Task: estimate the r²SCAN+rVV10 result for a single S atom adsorbed on Pt(100).
Answer: distance to the closest Pt atom at the energetically most favorable site 2.35 Å, elevation above the unadsorbed surface's outermost atom at the energetically lowest site 1.32 Å, q$_{Bader}$ at the most stable adsorption site -0.14 e and magnitude of the Hirshfeld atomic spin population N↑ − N↓ of the adatom at the minimum-energy site 0.00 Bohr magnetons

Task: estimate the TASK on r²SCAN+rVV10 geometries result for the short-circuited Rh/o-Hf$_{0.5}$Zr$_{0.5}$O$_2$/Rh heterostructure (polar Pca2_1 phase, all layers (111)-oriented) (6 cation planes thick, ordered alloy, fcc Rh strained to fit the film, abrupt single-domain model, polarization counted from cubic fluorite, with 1/2 O removed for each outermost cation at its top interface, polarized toward the top interface) (remark: not checked against measurements).
Answer: n-type Schottky barrier shift at the top interface with respect to the stoichiometric case -0.32 eV

Task: estimate the r2SCAN result for an O atom (bonded to 3 Hf at 2.04 to 2.13 Å; 2.0 Å from the defect's centre; 3.5 Å into the amorphous HfO2 from the electrode's outer plane) at interstitial H (1.6 Å into the amorphous HfO2 from the electrode's outer plane) in a stack of amorphous HfO$_2$ capacitor with TiN(001) electrodes (remark: one small model of the interface; the stack has a lower, rebuilt form; includes a wider rearrangement of the stack; atoms move off their sites).
Answer: Bader charge on O in the ground state -1.33 e and number of extra electrons on the core-ionised atom in bands within approximately 1 eV of the Fermi level 0.00

Q: What does rev-vdW-DF2 give for SiH$_3$SiH$_2$SiH$_2$ on Si-terminated tetragonal MoSi$_2$(112) with 5.6 preadsorbed I atoms per nm² (A = 1.24 nm²) (remark: this method missed its lab check on clean surfaces; the surface itself rearranges; the layer rearranges into a higher form than its reference, and a lower one may exist; the search may have missed a lower arrangement of the layer)?
A: The formation energy w.r.t. SiH$_4$(g) + H$_2$(g) is -0.08 eV and the change in adsorption energy relative to the clean surface (positive = weaker binding) is 0.95 eV.

Q: What does RPBE//rev-vdW-DF2 give for the reaction TiF4* → TiF3* + F* on Al-terminated γ-TiAl(110) precovered with 8.8 CH3 per nm² (A = 1.37 nm²) (remark: the layer has a lower arrangement that the search missed; the barrier may be too high, as the path starts above the reactants' lowest state; the surface itself rearranges; the layer rearranges into a higher form than its reference, and a lower one may exist; the search may have missed a lower arrangement of the layer; may include a further rebuilding of the surface; the layer is metastable; any barrier to entering the layer is left out)?
A: The TS energy vs. gas-phase reactant is 1.82 eV.

Task: estimate the RPBE//rev-vdW-DF2 result for single Cl atom on NiSi(111) (Ni/Si termination) with 5.2 preadsorbed CH$_3$ per nm² (A = 1.16 nm²) (remark: the same calculation in rev-vdW-DF2 missed its lab check on clean surfaces).
Answer: adsorption energy, with more negative values meaning stronger binding -2.48 eV and change in adsorption energy relative to the clean surface (positive = weaker binding) 0.97 eV

Task: estimate the r2SCAN result for Br diffusing interstitially in Mo$_3$Si [Pm$\bar{3}$n] (at the top of the highest barrier on the 3D diffusion pathway, 3 Mo and 2 Si neighboring Br) (remark: rough, from a coarse k-mesh).
Answer: relaxation volume ΔV$_{rel}$ 26.2 Å^3

Q: What does HSE06 ΔSCF give for an O atom (bonded to 3 Ga at 1.93 to 2.04 Å; 3.7 Å from the defect's centre; 4.0 Å into the amorphous InGa3Zn2O8 from the other interface) at an O vacancy with added 2 H (charge +4; 6.2 Å into the amorphous InGa3Zn2O8 from the interface) in a stack of a-HfO$_2$/a-InGa$_3$Zn$_2$O$_8$ stack (remark: atoms' shifts narrowly missed their lab check; one small model of the interface; includes a wider rearrangement of the stack; atoms move off their sites; the passivant doesn't stay bonded at the defect)?
A: The O 1s CLS vs. the same atom with the defect absent is 1.01 eV.

Task: estimate the ωB97M-V/SMD//B3LYP-D4 result for the aqueous oxidation of the Si-Si bond of SiH2-SiH2 in the ring SiH2(SiH2)4 (a cluster model of amorphous silicon) by H2O2 (3 further explicit waters, etchant at 1 mol/L, multistep oxidation) (remark: this method missed its lab check).
Answer: free energy of the pre-reaction complex with respect to the isolated reactants at 25 °C 26.7 kJ/mol, ΔG(INT) vs. separated reactants (adduct, 25 °C) 100.5 kJ/mol, G(TS2) − G(separated reactants) for Si–O bond making, Si–Si and O–O bond breaking and H transfer at 25 °C 131.7 kJ/mol and ΔG(separated reactants → product complex) at 25 °C -464.7 kJ/mol

Q: What does r²SCAN+rVV10//rev-vdW-DF2 give for the reaction Hf(N(CH3)2)2Cp(NH)* → Hf(N(CH3)2)Cp(NH)* + N(CH3)2* on Hf/N-terminated HfN(100) (remark: the same calculation in rev-vdW-DF2 missed its lab check)?
A: The transition-state energy relative to the adsorbed reactant is 0.53 eV.

Task: estimate the DD-PBE0 on HSE06 geometries result for a Mn-for-Si substitution in zinc-blende Si$_{0.5}$Ge$_{0.5}$ (an ordered alloy, charge 0, spin 3/2, about C3v symmetry, nucleus: Mn with 4 Ge at 2.45 to 2.51 Å, part of the defect and with the most spin) (remark: not checked against measurements; may be spin-contaminated; sensitive to the k-mesh; rough, as it's sensitive to the k-mesh).
Answer: nuclear quadrupole coupling constant of ⁵⁵Mn -56.0 MHz

Q: What does HSE06 give for W on Ga's site in β-Ga2O3 [C2/m] (charge +1, spin 1, on the Ga site with 6 O at a mean 2.00 Å, about C1 symmetry)?
A: The total spin-up minus spin-down population of the Ga atoms is 0.07 electrons, the total spin-up minus spin-down population of the O atoms is 0.41 electrons and the total spin-up minus spin-down population of the W atoms is 1.52 electrons.

Task: estimate the rev-vdW-DF2 result for the band of the scissor of NH2 bonded to Si (one mode per cell) at the reacting site before the step N-HfCl3* + N2H4 → N-HfCl2(NHNH2)* + HCl (earlier: HfCl4 binds at N-H and loses Cl as HCl) on β-Si$_3$N$_4$(0001) with 6.0 NH$_2$/nm² and 6.0 NH/nm² (simulation cell of 1.5 nm²) (remark: not checked against measurements).
Answer: IR intensity per cell from the dynamic dipole normal to the surface 20 km/mol

Task: estimate the TASK on r²SCAN+rVV10 geometries result for a ferroelectric o-phase (Pca21) HfO$_2$ (111) layer between two grounded Ru (0001) contacts (6 cation planes thick, hcp Ru strained to fit the film, abrupt single-domain model, polarization counted from cubic fluorite, with 1/2 O added for each outermost cation at its top interface) (remark: not checked against measurements; such voltages were far off in lab checks, mostly with the wrong sign).
Answer: V$_{built}$-in (top-electrode minus bottom-electrode electron barrier, zero electric displacement) 0.50 V

Q: What does r²SCAN ΔSCF on r²SCAN+rVV10 geometries give for a surface O atom (bonded to Si, and to Al of the adsorbate; 0.4 Å below the adsorbate-free surface's top heavy atom; one of 2 alike) beside the adsorbed product of the step O-H* + O-AlCl2* → (O)2AlCl* + HCl (earlier: AlCl3 monomer binds at O-H and loses Cl as HCl) on SiO$_2$(101) (α-cristobalite, single SiOH: 4.9 nm⁻²) (adsorbate coverage of 0.61 per nm²) (remark: its lab check passed, but had no case like this; the product may have lower forms)?
A: The BE(O 1s) relative to E$_{vac}$ of the surface prior to adsorption (single-line experimental calibration) is 537.13 eV, the O 1s BE shift from the substrate signal is -0.84 eV, the initial-state term of ΔE$_B$(O 1s) relative to the substrate line is -0.75 eV and the O 1s XPS shift due to final-state effects, measured from the substrate's own peak is -0.09 eV.

Task: estimate the transition-state theory on r²SCAN+rVV10 result for the reaction Zn-O + HF → Zn-F + H-O of one molecule with one Zn-O bond in amorphous Zn2SiO4 (at one 2.05 Å bond picked as typical, with the attacked Zn bonded to 4 O, and the leaving O to 1 Si and 2 Zn at angles of 104° and 116° to the bond) (remark: not checked against measurements; a learned potential made the glass; other bonds change too; may be several orders of magnitude too high; the search is unsure in glasses with a metal; rough, as the saddle's unstable mode wasn't resolved; no tunnelling or back reaction).
Answer: log10 of the first-order rate constant in s⁻¹ at 25 °C for a molecule adjacent to the bond -6.2 and log10 per-bond rate (s⁻¹, equilibrated with 1 bar of gas, 25 °C) -8.5